Computed values

r²SCAN gives Zr3Ba2O8 (C2/m) a strongest infrared line wavenumber of 282 cm⁻¹, an IR intensity of the most intense mode of 2849 km/mol, a sum of infrared (IR) band intensities of 12807 km/mol and a highest longitudinal-optic (LO) polar mode frequency of 649 cm⁻¹.
r²SCAN gives potassium tetraperoxovanadate(V) (I-42m) a strongest infrared line wavenumber of 570 cm⁻¹, an IR intensity of the most intense mode of 876 km/mol, a sum of infrared (IR) band intensities of 2842 km/mol and a highest longitudinal-optic (LO) polar mode frequency of 945 cm⁻¹.
r²SCAN predicts that Au2BaO4 (I41/a) has a strongest infrared line wavenumber of 606 cm⁻¹, an IR intensity of the most intense mode of 1143 km/mol, a sum of infrared (IR) band intensities of 2941 km/mol and a highest longitudinal-optic (LO) polar mode frequency of 669 cm⁻¹.
r²SCAN gives PdAg2F4 (I4/mmm) a strongest infrared line wavenumber of 503 cm⁻¹, an IR intensity of the most intense mode of 532 km/mol, a sum of infrared (IR) band intensities of 982 km/mol and a highest longitudinal-optic (LO) polar mode frequency of 543 cm⁻¹.
r²SCAN+rVV10 and r²SCAN gives CuAu-I-type Ga2SbAs a strongest infrared line wavenumber of 245 cm⁻¹, an IR intensity of the most intense mode of 408 km/mol, a sum of infrared (IR) band intensities of 590 km/mol and a highest longitudinal-optic (LO) polar mode frequency of 260 cm⁻¹.
r²SCAN predicts that GaZnON (Pmc21) has a strongest infrared line wavenumber of 414 cm⁻¹, an IR intensity of the most intense mode of 698 km/mol, a sum of infrared (IR) band intensities of 2716 km/mol and a highest longitudinal-optic (LO) polar mode frequency of 751 cm⁻¹.
r²SCAN predicts that lithium hexafluorobismuthate (R-3) has a strongest infrared line wavenumber of 320 cm⁻¹, an IR intensity of the most intense mode of 472 km/mol, a sum of infrared (IR) band intensities of 1750 km/mol and a highest longitudinal-optic (LO) polar mode frequency of 601 cm⁻¹.
r²SCAN+U and HSE06 gives U3MnK2O11 (R-3c) a strongest infrared line wavenumber of 651 cm⁻¹, an IR intensity of the most intense mode of 4310 km/mol, a sum of infrared (IR) band intensities of 18111 km/mol and a highest longitudinal-optic (LO) polar mode frequency of 814 cm⁻¹.
r²SCAN predicts that Ca3ZnGe5O14 (P321) has a strongest infrared line wavenumber of 716 cm⁻¹, an IR intensity of the most intense mode of 3431 km/mol, a sum of infrared (IR) band intensities of 13884 km/mol and a highest longitudinal-optic (LO) polar mode frequency of 870 cm⁻¹.
r²SCAN gives SnIn2MgO6 (R3) a strongest infrared line wavenumber of 458 cm⁻¹, an IR intensity of the most intense mode of 2096 km/mol, a sum of infrared (IR) band intensities of 6660 km/mol and a highest longitudinal-optic (LO) polar mode frequency of 659 cm⁻¹.
r²SCAN+rVV10 and r²SCAN gives ZnCa2Sb2 (Cmc21) a strongest infrared line wavenumber of 170 cm⁻¹, an IR intensity of the most intense mode of 378 km/mol, a sum of infrared (IR) band intensities of 1410 km/mol and a highest longitudinal-optic (LO) polar mode frequency of 246 cm⁻¹.
r²SCAN+U and HSE06 gives Bi2FeSnO6 (P21/c) a strongest infrared line wavenumber of 369 cm⁻¹, an IR intensity of the most intense mode of 1228 km/mol, a sum of infrared (IR) band intensities of 9824 km/mol and a highest longitudinal-optic (LO) polar mode frequency of 616 cm⁻¹.
r²SCAN and HSE06 gives glaserite-type Ru2NaRb3O8 a strongest infrared line wavenumber of 771 cm⁻¹, an IR intensity of the most intense mode of 2053 km/mol, a sum of infrared (IR) band intensities of 4807 km/mol and a highest longitudinal-optic (LO) polar mode frequency of 890 cm⁻¹.
r²SCAN+rVV10 and r²SCAN gives palladium(II) selenite (C2/m) a strongest infrared line wavenumber of 732 cm⁻¹, an IR intensity of the most intense mode of 647 km/mol, a sum of infrared (IR) band intensities of 2038 km/mol and a highest longitudinal-optic (LO) polar mode frequency of 830 cm⁻¹.
r²SCAN gives Y4SrBaO8 (Pmc21) a strongest infrared line wavenumber of 262 cm⁻¹, an IR intensity of the most intense mode of 3673 km/mol, a sum of infrared (IR) band intensities of 11630 km/mol and a highest longitudinal-optic (LO) polar mode frequency of 632 cm⁻¹.
r²SCAN predicts that SrS3 (P-421m) has a strongest infrared line wavenumber of 98 cm⁻¹, an IR intensity of the most intense mode of 152 km/mol, a sum of infrared (IR) band intensities of 750 km/mol and a highest longitudinal-optic (LO) polar mode frequency of 471 cm⁻¹.
r²SCAN gives Y4N2Te2Se (C2/m) a strongest infrared line wavenumber of 567 cm⁻¹, an IR intensity of the most intense mode of 3231 km/mol, a sum of infrared (IR) band intensities of 8831 km/mol and a highest longitudinal-optic (LO) polar mode frequency of 652 cm⁻¹.
r²SCAN+rVV10 and r²SCAN predicts that CdMgSe2 (Pmc21) has a strongest infrared line wavenumber of 281 cm⁻¹, an IR intensity of the most intense mode of 181 km/mol, a sum of infrared (IR) band intensities of 873 km/mol and a highest longitudinal-optic (LO) polar mode frequency of 325 cm⁻¹.
r²SCAN+U and HSE06 predicts that CoTeO4 (P21/c) has a strongest infrared line wavenumber of 638 cm⁻¹, an IR intensity of the most intense mode of 627 km/mol, a sum of infrared (IR) band intensities of 4084 km/mol and a highest longitudinal-optic (LO) polar mode frequency of 763 cm⁻¹.
r²SCAN+rVV10 and r²SCAN gives Ag2CuTaTe4 (P-42m) a strongest infrared line wavenumber of 210 cm⁻¹, an IR intensity of the most intense mode of 50.2 km/mol, a sum of infrared (IR) band intensities of 125 km/mol and a highest longitudinal-optic (LO) polar mode frequency of 212 cm⁻¹.
r²SCAN+rVV10 and r²SCAN gives TaAg3Se4 (P-43m) a strongest infrared line wavenumber of 250 cm⁻¹, an IR intensity of the most intense mode of 186 km/mol, a sum of infrared (IR) band intensities of 215 km/mol and a highest longitudinal-optic (LO) polar mode frequency of 255 cm⁻¹.
r²SCAN and PBEsol+U gives olivine-type Mn2SiSe4 a strongest infrared line wavenumber of 431 cm⁻¹, an IR intensity of the most intense mode of 502 km/mol, a sum of infrared (IR) band intensities of 2147 km/mol and a highest longitudinal-optic (LO) polar mode frequency of 455 cm⁻¹.
r²SCAN+U and HSE06 predicts that Ti2YLaO6 (Pmc21) has a strongest infrared line wavenumber of 350 cm⁻¹, an IR intensity of the most intense mode of 1360 km/mol, a sum of infrared (IR) band intensities of 10534 km/mol and a highest longitudinal-optic (LO) polar mode frequency of 688 cm⁻¹.
r²SCAN predicts that ZrBaTeO6 (P-31c) has a strongest infrared line wavenumber of 430 cm⁻¹, an IR intensity of the most intense mode of 2024 km/mol, a sum of infrared (IR) band intensities of 6778 km/mol and a highest longitudinal-optic (LO) polar mode frequency of 706 cm⁻¹.